Simulation summary

PBEsol gives AlGa₂PAs₂ in Imm2 a longest distance from P to its first shell of neighbours of 2.386 Å.
HSE06 gives Ga3AlP2SbAs in P1 (at 2 GPa) a longest distance from P to its first shell of neighbours of 2.412 Å and a change in volume of -2.515 %.
HSE06 predicts that BaSi₇P₁₀ in P1 has a longest distance from P to its first shell of neighbours of 2.303 Å.
r2SCAN gives ZrNaPO₅ in C2/c (biaxial ε∥ = +1.2%, (001) plane) a longest distance from P to its first shell of neighbours of 1.544 Å and a strain normal to the (001) plane of -0.868 %.
r2SCAN+rVV10 gives Ga₄Al₃N₄P₃ in Imm2 a longest distance from P to its first shell of neighbours of 2.284 Å.
r2SCAN gives AuAg₇Ca₂P₄ in Pm (biaxial ε∥ = +1.2%, (001) plane) a longest distance from P to its first shell of neighbours of 2.700 Å and a strain normal to the (001) plane of -1.117 %.
HSE06 predicts that Al₃Ga₄P₂As₅ in Imm2 (1 GPa) has a longest distance from P to its first shell of neighbours of 2.385 Å and a change in volume of -1.228 %.
r2SCAN predicts that InZnPO in Pmc2₁ (-0.75% uniaxial strain parallel to [100]) has a longest distance from P to its first shell of neighbours of 2.519 Å and a mean transverse strain of 0.327 %.
r2SCAN gives ordered InP₀.₂As₀.₈ in Imm2 (biaxial ε∥ = +0.75%, (100) plane) a longest distance from P to its first shell of neighbours of 2.589 Å and a strain normal to the (100) plane of -0.495 %.
HSE06 gives Li₃PSe₄ in Pmn2₁ (biaxial ε∥ = -2.4%, (010) plane) a longest distance from P to its first shell of neighbours of 2.206 Å and a strain normal to the (010) plane of 2.442 %.
HSE06 predicts that wurtzite-derived Zn₂PN₃ has a longest distance from P to its first shell of neighbours of 1.713 Å.
r2SCAN predicts that orthorhombic WP₂ has a longest distance from P to its first shell of neighbours of 2.152 Å.
HSE06 gives FePSe in P21/c (+0.75% uniaxial strain along [001]) a longest distance from P to its first shell of neighbours of 2.335 Å and a mean transverse strain of -0.103 %.
r2SCAN gives ordered LaCuAs₀.₇₅P₀.₂₅ in Imm2 (3 GPa) a longest distance from P to its first shell of neighbours of 2.318 Å and a change in volume of -2.958 %.
r2SCAN predicts that Ga₆PAs₅ in Cm (biaxial ε∥ = -1%, (010) plane) has a longest distance from P to its first shell of neighbours of 2.370 Å and a strain normal to the (010) plane of 0.553 %.
r2SCAN gives Ga₃BN₃P in Cm (9 GPa) a longest distance from P to its first shell of neighbours of 1.912 Å and a change in volume of -5.078 %.